We ran r²SCAN on the 193Ir Mössbauer spectrum of Li2Ta2Ir2GaAl (P-4m2) and found that its isomer shift against Ir metal (Ir) is 1.40 mm/s. When the 193Ir Mössbauer spectrum of SrFe2IrO6(O2) (P-1) is calculated with r²SCAN, the isomer shift against Ir metal (Ir) is 0.62 mm/s. When the 193Ir Mössbauer spectrum of CaIrIn3 (Pnma) is calculated with r²SCAN, the isomer shift against Ir metal (Ir) is -0.25 mm/s. We ran r²SCAN on the 193Ir Mössbauer spectrum of LiBa3RuIrO9 (P63mc) and found that its isomer shift against Ir metal (Ir) is 0.83 mm/s. When the 193Ir Mössbauer spectrum of Ti8Mo2Ir (C2/m) is calculated with r²SCAN, the isomer shift against Ir metal (Ir) is 1.95 mm/s. We ran r2SCAN+rVV10 on the 193Ir Mössbauer spectrum of Ac2IrTe (R-3m) and found that its isomer shift against Ir metal (Ir) is 3.28 mm/s. When the 193Ir Mössbauer spectrum of IrPdGe2 (Pmn21) is calculated with r²SCAN, the isomer shift against Ir metal (Ir) is -0.59 mm/s. When the 193Ir Mössbauer spectrum of TiIr2Zn (Fm-3m) is calculated with r²SCAN, the isomer shift against Ir metal (Ir) is -0.02 mm/s and the quadrupole splitting (Ir) is 0.00 mm/s.